DFT results

Crystal	Symmetry	System	Method	Remark	Result
chalcopyrite ZnGeP₂	I-42d, tetragonal	temperature: 300, mass of: Zn, mass: 9.0	Boltzmann equation in r2SCAN, with Zn's mass set to 9	-	share of the lattice thermal conductivity that is tunnelling between modes at 300 K by the Boltzmann equation in r2SCAN, with one element's mass changed 0.33 %; share of the heat-carrying phonons' scattering that is by four-phonon collisions at 300 K by the Boltzmann equation in r2SCAN, with one element's mass changed 5.9 %; free path beyond which half of the heat is carried at 300 K by the Boltzmann equation in r2SCAN, with one element's mass changed 463.7 nm; lattice thermal conductivity along a at 300 K by the Boltzmann equation in r2SCAN, with one element's mass changed 50.53 W/(m K); lattice thermal conductivity along b at 300 K by the Boltzmann equation in r2SCAN, with one element's mass changed 50.53 W/(m K); lattice thermal conductivity along c at 300 K by the Boltzmann equation in r2SCAN, with one element's mass changed 50.92 W/(m K)
Ge₂Te₃	P1, triclinic	-	r2SCAN+rVV10	-	magnetic moment 0.00 μB/atom
V₂GaC MAX phase	-	-	r2SCAN meta-GGA	-	bulk modulus 189 GPa
NaGaTe₂	Cmc2₁, orthorhombic	-	r2SCAN meta-GGA	-	volume 32.3 Å³/atom
Zr₂N	P4₂/mnm, tetragonal	-	r2SCAN meta-GGA	-	bulk modulus 184 GPa
Co₁₇Al₁₅	Fm-3m, cubic	gap: HSE06, wavelength: 248, period: 100, width: 30, height: 180	Meep, on r2SCAN	-	wire-grid extinction ratio at 248 nm 55.0 dB; wire-grid transmittance at 248 nm 33 %
CaIrAl4As2	R-3m	spin-orbit: if heavy	Ziman's formula (on r2SCAN's electron-phonon coupling, with PBEsol's spin-orbit correction)	-	rise of the phonon-limited resistivity with temperature at 300 K in r2SCAN, with any correction for spin-orbit coupling 0.405 % per K
ZnSc₂Mo₃N₆	P3m1, trigonal	wavelength: 633, thickness: 10	r2SCAN+rVV10, from the optical spectrum	-	plasma energy of the free electrons 2.77 eV
BeCr2S4	Fd-3m	(310) surface	r2SCAN meta-GGA	-	surface energy 1.02 J/m2
Fe3GaGeTe3	P-3m1	-	r2SCAN meta-GGA	the magnetic order is undecided	largest atomic moment 2.81 μB; magnetisation 0.45 T; size of the spin polarisation at Fermi level 28 %; lead of parallel spins over the best other order 0.0 meV per magnetic atom
WMo	Cmmm, orthorhombic	-	the bands' velocities (r2SCAN, with PBEsol's spin-orbit correction)	-	plasma energy in r2SCAN, with any correction for spin-orbit coupling 7.58 eV
Ra₂Sr₄Ge₃N₄	Ccce, orthorhombic	-	r2SCAN meta-GGA	-	density 5.19 g/cm³; energy above competing phases 51 meV/atom; cohesive energy 3.83 eV/atom; states at Fermi level 0.21 per eV per atom